bare (-111) surface of monoclinic HfO2, F atom (bonded to Hf of the surface; F-surface Hf 1.96 Å) of reacted NF3 (split into NO (with O from the slab, with no bond to the surface) and 3 × F (on Hf)), adsorbed at an areal density of 0.76/nm² by r²SCAN ΔSCF on r²SCAN+rVV10 geometries (remark: its lab check passed, but had no case like this; other products may be lower) → fluorine 1s ionisation energy referred to the adsorbate-free surface's vacuum level after calibration against a single measured line 689.23 eV
bare RuAl(110), F atom (bonded to Al and 2 Ru of the surface) of reacted NF3 (split into N (on Al and Ru) and 3 × F (on Al and Ru)), coverage 1.00 per nm² by PBEsol ΔSCF on r²SCAN+rVV10 geometries (remark: its lab check passed, but had no case like this; other products may be lower) → F 1s core-level binding energy (CLBE, Fermi-level reference, aligned to one measured peak) 684.40 eV
Mo(110), with half a layer of O in threefold hollows (2×1), F atom (bonded to Si, and to Mo of the surface) of intact adsorbed SiF4, coverage 0.89 per nm² by RPBE ΔSCF on r²SCAN+rVV10 geometries (remark: its lab check passed, but had no case like this; partly dissociated, with a bond stretched by over 18%; at best metastable, as a reacted form is lower) → F 1s core-level binding energy (CLBE, Fermi-level reference, aligned to one measured peak) 684.48 eV
(101) face of alpha-cristobalite (SiO2) bearing 4.9 silicon-bonded CH3 groups per square nanometer, F atom (bonded to Si of the surface) of reacted NF3 (split into CH3F2N (with CH3 from the slab, with no bond to the surface) and F (on Si)), adsorbed at an areal density of 0.61/nm² by PBEsol ΔSCF on r²SCAN+rVV10 geometries (remark: its lab check passed, but had no case like this; other products may be lower) → fluorine 1s ionisation energy referred to the adsorbate-free surface's vacuum level after calibration against a single measured line 691.49 eV
bare (100) face of TiN, F atom (bonded to Mo; 2.7 Å above the adsorbate-free surface's top heavy atom) of intact adsorbed MoF6, adsorbed at an areal density of 0.86/nm² by RPBE ΔSCF on r²SCAN+rVV10 geometries (remark: its lab check passed, but had no case like this) → F 1s core-level binding energy (CLBE, Fermi-level reference, aligned to one measured peak) 683.35 eV
clean α-Al2O3(0001) surface, F atom (in C5HF6O2; bonded to C; one of 6 alike) of reacted hexafluoroacetylacetone (enol) (split into C5HF6O2 (on Al) and H (on O)), adsorbed at an areal density of 0.73/nm² by PBEsol ΔSCF on r²SCAN+rVV10 geometries (remark: its lab check passed, but had no case like this; other products may be lower) → fluorine 1s ionisation energy referred to the adsorbate-free surface's vacuum level after calibration against a single measured line 693.72 eV
β-Si3N4(0001) surface with 6.0 NH2 and 6.0 NH groups per nm², F atom (bonded to Si of the surface; accepting an H bond from N) of reacted XeF2 (split into Xe (with no bond to the surface), F (with no bond to the surface) and F (on Si)), adsorbed at an areal density of 0.67/nm² by PBEsol ΔSCF on r²SCAN+rVV10 geometries (remark: its lab check passed, but had no case like this; other products may be lower) → fluorine 1s ionisation energy referred to the adsorbate-free surface's vacuum level after calibration against a single measured line 689.63 eV
adsorbate-free Ru (0001) facet, F atom (bonded to S, and to Ru of the surface; one of 2 alike) of intact adsorbed SF4, adsorbed at an areal density of 0.99/nm² by RPBE ΔSCF on r²SCAN+rVV10 geometries (remark: its lab check passed, but had no case like this; at best metastable, as a reacted form is lower) → F 1s core-level binding energy (CLBE, Fermi-level reference, aligned to one measured peak) 683.77 eV
H/Si(110) (1 ML, one H on each top Si), F atom (bonded to Si of the surface; one of 2 alike) of reacted F2 (split into 2 × F (on Si)), adsorbed at an areal density of 0.80/nm² by PBEsol ΔSCF on r²SCAN+rVV10 geometries (remark: other products may be lower) → fluorine 1s ionisation energy referred to the adsorbate-free surface's vacuum level after calibration against a single measured line 690.55 eV
bare (110) face of NiAl, F atom (in C4F4; bonded to C; F-C 1.37 Å; one of 2 alike) of reacted hexafluorobutadiene (split into 2 × F (on Al) and C4F4 (on Al and Ni)), adsorbed at an areal density of 1.08/nm² by r²SCAN ΔSCF on r²SCAN+rVV10 geometries (remark: its lab check passed, but had no case like this; other products may be lower) → F 1s core-level binding energy (CLBE, Fermi-level reference, aligned to one measured peak) 685.62 eV
clean C54 TiSi2(001) surface, F atom (in F3S; bonded to S; F-S 1.73 Å) of reacted SF6 (split into F3S (on Si) and 3 × F (on Ti)), adsorbed at an areal density of 0.64/nm² by r²SCAN ΔSCF on r²SCAN+rVV10 geometries (remark: its lab check passed, but had no case like this; the thin slab distorts; the surface is metastable, as it has a lower form; other products may be lower; a charge-transfer final state, so the main line may lie higher) → F 1s core-level binding energy (CLBE, Fermi-level reference, aligned to one measured peak) 683.56 eV
bare (10-10) face of AlN, F atom (in F3S; bonded to S; one of 3 alike) of reacted SF6 (split into F3S (on N) and 3 × F (on Al)), adsorbed at an areal density of 1.08/nm² by PBEsol ΔSCF on r²SCAN+rVV10 geometries (remark: its lab check passed, but had no case like this; other products may be lower; less sure, as electrons probably drifted into a level that the hole pulls down) → fluorine 1s ionisation energy referred to the adsorbate-free surface's vacuum level after calibration against a single measured line 694.03 eV
ZrO2(-111) (monoclinic, fluorinated, F coverage 18.0 nm⁻²), surface F atom (bonded to 3 Zr; 1.5 Å below the surface's top heavy atom; one of 3 alike) by HSE06 ΔSCF on r²SCAN+rVV10 geometries (remark: its lab check passed, but had no case like this; the surface is metastable, as it has a lower form) → vacuum-referenced F 1s core-level binding energy calibrated against one experimental peak 693.58 eV
pristine am-InGaZnO4 surface, F atom (in C5HF6O2; bonded to C; one of 6 alike) of reacted hexafluoroacetylacetone (enol) (split into C5HF6O2 (on In and Zn) and H (on O)), adsorbed at an areal density of 0.86/nm² by r²SCAN ΔSCF on r²SCAN+rVV10 geometries (remark: its lab check passed, but had no case like this; one small patch, and a learned potential made the glass; other products may be lower) → fluorine 1s ionisation energy referred to the adsorbate-free surface's vacuum level after calibration against a single measured line 693.76 eV
adsorbate-free Co (0001) facet, F atom (in F5Mo; bonded to Mo) of reacted MoF6 (split into F5Mo (on Co) and F (on Co)), adsorbed at an areal density of 1.19/nm² by r²SCAN ΔSCF on r²SCAN+rVV10 geometries (remark: its lab check passed, but had no case like this; other products may be lower) → F 1s core-level binding energy (CLBE, Fermi-level reference, aligned to one measured peak) 683.41 eV
adsorbate-free Cu (111) facet, F atom (bonded to C; one of 3 alike) of intact adsorbed CF3COOH, adsorbed at an areal density of 1.14/nm² by PBEsol ΔSCF on r²SCAN+rVV10 geometries (remark: its lab check passed, but had no case like this; the hole is probably overscreened in this small cell; a charge-transfer final state, so the main line may lie higher) → F 1s core-level binding energy (CLBE, Fermi-level reference, aligned to one measured peak) 688.23 eV
fluorinated anatase TiO2(101), with 5.2 terminal F and 5.2 bridging F per nm², surface F atom (bonded to 2 Ti; 1.1 Å below the surface's top heavy atom; one of 6 alike) by r²SCAN ΔSCF on r²SCAN+rVV10 geometries (remark: its lab check passed, but had no case like this) → vacuum-referenced F 1s core-level binding energy calibrated against one experimental peak 691.94 eV
bare (100) face of MgO, F atom (bonded to Si, and to Mg of the surface; one of 4 alike) of intact adsorbed SiF4, adsorbed at an areal density of 0.71/nm² by PBEsol ΔSCF on r²SCAN+rVV10 geometries (remark: its lab check passed, but had no case like this) → fluorine 1s ionisation energy referred to the adsorbate-free surface's vacuum level after calibration against a single measured line 691.17 eV
adsorbate-free Ir (111) facet, F atom (bonded to Mo; F-Mo 1.84 Å; one of 2 alike) of intact adsorbed MoF6, adsorbed at an areal density of 0.98/nm² by PBEsol ΔSCF on r²SCAN+rVV10 geometries (remark: its lab check passed, but had no case like this; partly dissociated, with a bond stretched by over 18%) → F 1s core-level binding energy (CLBE, Fermi-level reference, aligned to one measured peak) 683.47 eV